Simulation summary

## S substituting for Al at the Σ5 (210)[001] symmetric tilt grain boundary in CsCl-type RuAl, substituting for Al 3.6 Å from the boundary plane, one solute atom per 1.19 nm²
r2SCAN meta-GGA results
remark: not checked against measurements
impurity segregation energy with respect to a substitutional lattice site in bulk RuAl (negative if bound): 0.13 eV